[SevenNet-l3i5 (machine-learned potential)] AuHfN [No. 166] (remark: without LO-TO splitting): highest zone-center phonon = 518 cm⁻¹
[PBEsol] InCu3Se4 [No. 121] (remark: without LO-TO splitting): highest zone-center phonon = 230 cm⁻¹
[PBEsol] Sn2Al2Ba [No. 139] (remark: without LO-TO splitting): highest zone-center phonon = 236 cm⁻¹
[PET-MAD-S 1.6 (machine-learned potential)] Mo2Ta3 [No. 139] (remark: without LO-TO splitting): highest zone-center phonon = 208 cm⁻¹
[PBEsol] HfTiAsP [P-3m1] (remark: without LO-TO splitting): highest zone-center phonon = 410 cm⁻¹
[MACE-MPA-0 (machine-learned potential)] Sn2NiFeV2 [No. 122] (remark: without LO-TO splitting): highest zone-center phonon = 254 cm⁻¹
[MACE-MPA-0 (machine-learned potential)] WMoGeSi3 [Cmcm] (remark: without LO-TO splitting): highest zone-center phonon = 380 cm⁻¹
[PET-OMat-S (machine-learned potential)] CoAsO4 [No. 74] (remark: without LO-TO splitting): highest zone-center phonon = 658 cm⁻¹
[PBEsol] VSi2O6 [No. 15] (remark: without LO-TO splitting): highest zone-center phonon = 1100 cm⁻¹
[PET-OMat-S (machine-learned potential)] CrV2Ti [No. 123] (remark: without LO-TO splitting): highest zone-center phonon = 272 cm⁻¹
[PET-OMat-S (machine-learned potential)] Ti2GeN [No. 166] (remark: without LO-TO splitting): highest zone-center phonon = 575 cm⁻¹
[PBEsol] Hf2ZrCoCu2Al3 [Amm2] (remark: without LO-TO splitting): highest zone-center phonon = 376 cm⁻¹
[MACE-MPA-0 (machine-learned potential)] TlGaO2 [Ima2] (remark: without LO-TO splitting): highest zone-center phonon = 698 cm⁻¹
[PET-OMat-S+D3(BJ) (machine-learned potential)] LiMgH3 [R-3] (remark: without LO-TO splitting): highest zone-center phonon = 1298 cm⁻¹
[PBEsol] Ag8As [No. 139] (remark: without LO-TO splitting): highest zone-center phonon = 152 cm⁻¹
[PET-OMat-S+D3(BJ) (machine-learned potential)] Mo4WSe10 [No. 8] (remark: without LO-TO splitting): highest zone-center phonon = 341 cm⁻¹
[PBEsol] Ni2PdTi3 [No. 123] (remark: without LO-TO splitting): highest zone-center phonon = 256 cm⁻¹
[PBEsol] TiWSi2C4 [No. 156] (remark: without LO-TO splitting): highest zone-center phonon = 843 cm⁻¹
[SevenNet-0 (machine-learned potential)] Pt4Rh3Cr2 [No. 12] (remark: not the ground state; without LO-TO splitting): highest zone-center phonon = 184 cm⁻¹
[MACE-MPA-0 (machine-learned potential)] Cu8Au2Ge [No. 12] (remark: without LO-TO splitting): highest zone-center phonon = 216 cm⁻¹
[Stillinger-Weber (force field)] Hg4CdSSe4 [No. 119] (remark: without LO-TO splitting): highest zone-center phonon = 336 cm⁻¹
[PBEsol] Au6Zr2Sc [No. 12] (remark: without LO-TO splitting): highest zone-center phonon = 226 cm⁻¹
[PBEsol] Cs2PdTeO6 [P-3m1] (remark: without LO-TO splitting): highest zone-center phonon = 675 cm⁻¹
[PBEsol] In6N3PAs2 [No. 157] (remark: without LO-TO splitting): highest zone-center phonon = 490 cm⁻¹
[LDA] Pt2Ta [No. 139] (remark: without LO-TO splitting): highest zone-center phonon = 181 cm⁻¹
[MACE-MPA-0 (machine-learned potential)] Cu5Ag [No. 38] (remark: without LO-TO splitting): highest zone-center phonon = 218 cm⁻¹
[PBEsol] Co3Fe2Mn [No. 65] (remark: without LO-TO splitting): highest zone-center phonon = 314 cm⁻¹
[PET-OMat-S (machine-learned potential)] Cu3RuY4 [No. 123] (remark: without LO-TO splitting): highest zone-center phonon = 196 cm⁻¹
[MACE-MPA-0 (machine-learned potential)] AlSr2O4 [No. 139] (remark: without LO-TO splitting): highest zone-center phonon = 542 cm⁻¹
[vdW-DF2] RuBaP [No. 129] (remark: without LO-TO splitting): highest zone-center phonon = 318 cm⁻¹
[PBEsol] Pb2AuI7 [P-1] (remark: without LO-TO splitting): highest zone-center phonon = 187 cm⁻¹
[PBEsol] Ru2VMg [No. 123] (remark: without LO-TO splitting): highest zone-center phonon = 332 cm⁻¹